Within HISS, an O vacancy near the SiO2 interface on the polar faces of 4H-SiC (model 3) (0.8 Å into the amorphous SiO2 from interface 1, the Si face, (0001), of 4H-SiC against SiO2, at a site bonded to 2 Si, Fermi level at the VBM of 4H-SiC, against O2 molecules) (remark: one site in one model; not checked against measurements) is found to have a formation energy for a defect charge of +2 of 4.71 eV, a formation energy for a defect charge of +1 of 5.62 eV and a formation energy for a defect charge of 0 of 4.77 eV.
CH3O* on Ir(211) with C5H5 preadsorbed at 1.6 nm⁻² (1.82 nm² cell) was studied in rev-vdW-DF2 (remark: this method missed its lab check on clean surfaces), where its formation energy (gas-phase references: CH4, H2O, H2) equals 0.39 eV.
an N vacancy near the interface of SiO2 on Si3N4 (model 2) (0.4 Å into the amorphous SiO2 from interface 2, at a site bonded to 3 Si, Fermi level at the VBM of amorphous Si3N4, against N2 molecules) was studied in HSE06 hybrid DFT (remark: one site in one model; the defect moves or rebonds away from this site; not checked against measurements), where its formation energy for a defect charge of 0 equals 3.79 eV and its formation energy for a defect charge of -1 equals 5.73 eV.
Within r2SCAN+rVV10//rev-vdW-DF2, CH2CH2OH adsorbate on Rh(111) predosed with 1.3 hfac per square nanometre (1.57 nm² cell, hfac: hexafluoroacetylacetonate) (remark: the same calculation in rev-vdW-DF2 missed its lab check on clean surfaces; the slab's lower magnetic state isn't used) is found to have a formation energy (gas-phase references: CH4, H2O, H2) of 1.03 eV.
Within HSE06 hybrid DFT, a vacancy on the Ga site near the interface of SiO2 on both polar surfaces of Al0.25Ga0.75N (5.8 Å into the Al0.25Ga0.75N from interface 1, the metal face, (0001), of Al0.25Ga0.75N against SiO2, at a site bonded to 4 N, Fermi level at the VBM of Al0.25Ga0.75N, against α-Ga) (remark: one site in one model; not converged with the cell's size; an unsure charge correction; a hybrid's energy for a metal is a doubtful reference; not checked against measurements) is found to have a formation energy for a defect charge of -2 of 10.38 eV and a formation energy for a defect charge of -3 of 12.53 eV.
Within HSE06 hybrid DFT, interstitial H near the interface of SiO2 on Si0.75Ge0.25(110) strained to Si (9.4 Å into the Si0.75Ge0.25 from interface 2, bonded to 1 Ge + 1 Si at charge +1, bonded to 1 Si at charge -1, Fermi level at the VBM of Si0.75Ge0.25, against H2 molecules) (remark: one site in one model; its depth differs with its charge; not checked against measurements) is found to have a formation energy for a defect charge of -1 of 2.13 eV.
Within optB88-vdW//rev-vdW-DF2, AlH3Cl on the Al/Cu-terminated η2-CuAl(001) surface, with a the longest and b the shortest cell axis (remark: the same calculation in rev-vdW-DF2 missed its lab check) is found to have an energy of formation from Al(s), HCl(g) and H2(g) of -2.99 eV.
Within HSE06 hybrid DFT, interstitial O near the Al2O3/GaN(0001) interface (3.2 Å into the GaN from interface 1, the Ga face, (0001), of GaN against Al2O3, bonded to 4 Ga at charge +2, bonded to 2 Ga + 1 N at charge 0, Fermi level at the VBM of GaN, against O2 molecules) (remark: one site in one model; not checked against measurements) is found to have a formation energy for a defect charge of 0 of 1.49 eV.